DFT results

As(N) in sinoite (disilicon dinitride oxide) was studied in r2SCAN meta-GGA (remark: this charge state isn't settled), where its distance from the As atom to its nearest neighbour, Si (charge -3) equals 2.18 Å and its displacement of the As atom from the lattice site (charge -3) equals 2.26 Å.

Within HSE06 hybrid DFT, As(i) in silicon (Si) is found to have a distance from the As atom to its nearest neighbour, Si (charge +1) of 2.34 Å, a distance from the As atom to its nearest neighbour, Si (charge 0) of 2.28 Å and a distance from the As atom to its nearest neighbour, Si (charge -1) of 2.22 Å.

As(N) in alpha-silicon nitride (on the 6c site with 3 Si neighbours at a mean 1.73 Å) was studied in HSE06 hybrid DFT (remark: this charge state isn't settled), where its distance from the As atom to its nearest neighbour, Si (charge -2) equals 2.14 Å, its displacement of the As atom from the lattice site (charge -2) equals 0.62 Å, its distance from the As atom to its nearest neighbour, Si (charge -4) equals 2.34 Å and its displacement of the As atom from the lattice site (charge -4) equals 2.05 Å.

As(O) in zircon-type hafnium silicate was studied in DD-RSH-CAM, where its distance from the As atom to its nearest neighbour, Si (charge 0) equals 2.11 Å, its displacement of the As atom from the lattice site (charge 0) equals 0.25 Å, its distance from the As atom to its nearest neighbour, Si (charge -1) equals 2.08 Å and its displacement of the As atom from the lattice site (charge -1) equals 0.61 Å.